First-principles data

formula & case & theory & remark & length of the shortest bond from chlorine to surface copper [Å] & max. Cl-Cu bond length (adsorbate-substrate) [Å] & vertical position with respect to the top non-H surface atom prior to adsorption [Å] \\
\hline
clean Cu(111) surface & Cl atom (bonded to 3 Cu of the surface) of the adsorbed product of the step MoO2Cl2 → MoO2Cl* + Cl*, surface coverage 1.14 nm⁻² & r2SCAN+rVV10 & the product may have lower forms & 2.35 & 2.36 & 1.9 \\